Calculations on a Ga atom (bonded to 5 O; to 4 O without the defect; 2.44 Å from the defect) at interstitial H (charge -1; as a hydroxyl; nearest metals Ga at 2.4 Å, Zn at 2.6 Å, In at 2.8 Å, Ga at 3.0 Å and Ga at 3.1 Å) in amorphous indium gallium zinc oxide with an atomic ratio of In:Ga:Zn = 2:3:1 with LAK on r2SCAN geometries (remark: such values missed their lab check; a learned potential made the glass; metals trap two of the electrons, and in HSE06 such forms are almost never as stable as charge +1; includes a lasting rearrangement of the glass; the sign means little, as η is near 1) yield a quadrupole coupling C_Q of ⁷¹Ga of 26.1 MHz.
Calculations on AlH(N(CH3)2)2 on Al-terminated NiAl(100) with optB88-vdW//rev-vdW-DF2 (remark: the same calculation in rev-vdW-DF2 missed its lab check) yield an adsorption energy (negative if bound) of -3.53 eV and a formation energy (against Al(s), CH4(g), NH3(g) and H2(g)) of -0.16 eV.
Calculations on a shorted MFM stack of RuAl(110)/o-Hf0.5Zr0.5O2(001) (Pca21)/RuAl(110) (thickness 8 cation planes, ordered alloy, CsCl-structured RuAl at the film's in-plane lattice, abrupt single-domain model, polarization from the cubic fluorite reference, 1/2 N per outermost cation added at the top interface, P pointing down, away from the top interface) with r2SCAN+rVV10 (remark: not checked against measurements) yield an out-of-plane electric field in the film (negative if it opposes the polarization) of -0.4 MV/cm.
With r2SCAN-D4/SMD//B3LYP-D4, we obtain for HF attack on a SiF3-OSiH3 cluster representing SiO2 with Si–O bond rupture in aqueous medium (microsolvated by 4 extra waters, 1 mol/L etchant, associative route) (remark: this method missed its lab check) a Gibbs energy of the product complex relative to the separated reactants (25 °C) of -8.9 kJ/mol.
Calculations on a Co-on-B substitution (CoB) in c-BN (overall spin moment 2 μB when the defect charge is 0, 3 μB when it is -1) with HISS yield a mass-weighted displacement ΔQ between the charge states (0/-1) of 0.69 amu^½ Å and a largest displacement of an atom between the charge states (0/-1) of 0.10 Å.
Calculations on CH3CH(CH3)N on Co/Si-terminated CoSi2(110) with RPBE//rev-vdW-DF2 (remark: the same calculation in rev-vdW-DF2 missed its lab check) yield a formation energy (against CH4(g), NH3(g) and H2(g)) of 2.33 eV.
With LAK on r2SCAN geometries, we obtain for an In atom (bonded to 5 O; 3.28 Å from the defect) at an O vacancy with one H 2.7 Å away (charge -1; as H on metal; the missing O was bonded to 2 In and 1 Zn; the metals nearest to the vacant site are Zn at 1.7 Å, In at 1.7 Å, In at 2.3 Å, Zn at 3.2 Å and In at 3.3 Å) in low-density a-InGaZnO4 (ρ = 5.53 g/cm³) (remark: such values missed their lab check, which had only other elements; a learned potential made the glass; metals trap two of the electrons, and in HSE06 such forms are almost never as stable as charge +1) a quadrupole coupling C_Q of ¹¹⁵In of -398 MHz.
With r2SCAN+rVV10, we obtain for polar orthorhombic ZrO2 (space group Pca2_1) with 6.25% of the cations replaced by Al and 3.12% by W (zero stress, single Zr29Al2WO64 SQS, lowest-energy unconstrained switching path found, 32 f.u. reversed) (remark: not checked against measurements) a switching barrier of 8.8 meV per formula unit.